Simulation summary

Task: estimate the MACE-MPA-0 (machine-learned potential) result for BiTiO3 (Pm-3m).
Answer: minimum optical phonon frequency ω_min at the Γ point (imaginary modes negative) -188.7 cm⁻¹

Q: What does PET-OMat-S (machine-learned potential) give for Zn5Ge (R32) (remark: doubtful: it relaxed to a cell whose proportions differ from the given one's by over 8%)?
A: The minimum optical phonon frequency ω_min at the Γ point (imaginary modes negative) is -26.51 cm⁻¹.

Q: What does SevenNet-l3i5 (machine-learned potential) give for Pd3PtGe2V2 (Pm, no. 6)?
A: The minimum optical phonon frequency ω_min at the Γ point (imaginary modes negative) is 52.82 cm⁻¹.

Q: What does PBE+D3(BJ) give for Al3InP4 (P-43m, no. 215) (-1% axial strain in the [001] direction)?
A: The minimum optical phonon frequency ω_min at the Γ point (imaginary modes negative) is 89.48 cm⁻¹.

Q: What does PBE+D3(BJ) give for anhydrous lithium hydroxide (P4/nmm, no. 129) (+0.75% axial strain in the [100] direction)?
A: The minimum optical phonon frequency ω_min at the Γ point (imaginary modes negative) is 288.7 cm⁻¹, the mean clamped-ion dielectric constant is 2.372 and the orientationally averaged refractive index in the long-wavelength limit is 1.540.
When unstrained LiOH (tetragonal, P4/nmm) is measured, the refractive index is 1.46 (at 589 nm, single value for anisotropic crystal).

Q: What does PET-OMat-S (machine-learned potential) give for MnFeCo3Ni3 (P4mm, no. 99)?
A: The minimum optical phonon frequency ω_min at the Γ point (imaginary modes negative) is 148.1 cm⁻¹.

Q: What does PET-OMAD-S (machine-learned potential) give for Hg2Mg2S3Se (P3m1)?
A: The minimum optical phonon frequency ω_min at the Γ point (imaginary modes negative) is 20.54 cm⁻¹.

Task: estimate the EAM (force field) result for TaMo7 (C2/m, no. 12).
Answer: minimum optical phonon frequency ω_min at the Γ point (imaginary modes negative) 128.3 cm⁻¹

Q: What does SevenNet-l3i5 (machine-learned potential) give for GaAlSb2 (R3m) (-1.5% uniaxial strain along [0001])?
A: The minimum optical phonon frequency ω_min at the Γ point (imaginary modes negative) is 41.65 cm⁻¹.

Task: estimate the SevenNet-0 (machine-learned potential) result for cassiterite (tin(IV) oxide) (-1.5% axial strain in the [001] direction).
Answer: minimum optical phonon frequency ω_min at the Γ point (imaginary modes negative) 106.5 cm⁻¹

Task: estimate the SevenNet-0 (machine-learned potential) result for Ca2LuTaO6 (P4/mmm).
Answer: minimum optical phonon frequency ω_min at the Γ point (imaginary modes negative) -192.3 cm⁻¹

Task: estimate the MACE-MPA-0 (machine-learned potential) result for Ga2AlPAs2 (Pm, no. 6).
Answer: minimum optical phonon frequency ω_min at the Γ point (imaginary modes negative) 64.38 cm⁻¹

Q: What does r²SCAN give for B20 cobalt monosilicide (P213, no. 198)?
A: The minimum optical phonon frequency ω_min at the Γ point (imaginary modes negative) is 206.9 cm⁻¹.

Q: What does PET-OMat-S (machine-learned potential) give for RuRhCo2 (P4/mmm, no. 123)?
A: The minimum optical phonon frequency ω_min at the Γ point (imaginary modes negative) is 135.7 cm⁻¹.

Task: estimate the PET-OMat-S (machine-learned potential) result for Hg2SeTe (P3m1, no. 156).
Answer: minimum optical phonon frequency ω_min at the Γ point (imaginary modes negative) 21.45 cm⁻¹

Task: estimate the LDA result for Sr2ZrPbO6 (P4/mmm, no. 123).
Answer: minimum optical phonon frequency ω_min at the Γ point (imaginary modes negative) -186.6 cm⁻¹

Task: estimate the PET-OMat-S (machine-learned potential) result for GeTaNbO6 (P42nm, no. 102).
Answer: minimum optical phonon frequency ω_min at the Γ point (imaginary modes negative) -98.17 cm⁻¹

Task: estimate the PET-OMAD-S (machine-learned potential) result for LiCuAl2 (Fm-3m).
Answer: minimum optical phonon frequency ω_min at the Γ point (imaginary modes negative) 180.5 cm⁻¹

Q: What does MACE-MPA-0 (machine-learned potential) give for Mn2RuNbO6 (R3, no. 146) (remark: not the ground state)?
A: The minimum optical phonon frequency ω_min at the Γ point (imaginary modes negative) is 98.64 cm⁻¹.

Q: What does MACE-MPA-0 (machine-learned potential) give for TiSnAs2Se2 (Imm2, no. 44)?
A: The minimum optical phonon frequency ω_min at the Γ point (imaginary modes negative) is 14.90 cm⁻¹.

Q: What does PBE+D3(BJ) give for Bi2SeTe2 (R3m, no. 160)?
A: The minimum optical phonon frequency ω_min at the Γ point (imaginary modes negative) is 42.85 cm⁻¹.

Q: What does GGA-PBEsol give for WMo (Cmme, no. 67) (+1.6% (001) biaxial strain)?
A: The minimum optical phonon frequency ω_min at the Γ point (imaginary modes negative) is 106.5 cm⁻¹.

Task: estimate the PET-OMat-S (machine-learned potential) result for Pt3Cd3SnSb (Pm).
Answer: minimum optical phonon frequency ω_min at the Γ point (imaginary modes negative) 42.10 cm⁻¹

Q: What does Stillinger-Weber (force field) give for HgZnSTe (Pmm2, no. 25) ((001)-plane biaxial strain: +1.6%, cell clamped out of plane)?
A: The minimum optical phonon frequency ω_min at the Γ point (imaginary modes negative) is 83.45 cm⁻¹.